r2SCAN meta-GGA gives Ni₃GeSbAs in Cmcm a magnetic moment per atom of 0.00 μB per atom.